Computed values

cubic Fe13Ge3 in Pm-3m, cubic by DFT (r2SCAN) -> d ln μ/d ln V of the magnetic moment μ 0.66, bulk modulus B 161 GPa
monoclinic NaSH in P21/m, monoclinic by r2SCAN shifted to the HSE06 gap -> refractive index n for 589 nm light polarised at 8° to the c axis 1.85, refractive index n along [010] at λ = 589 nm 1.85, refractive index (589 nm, nearly ⊥ bc plane) 1.86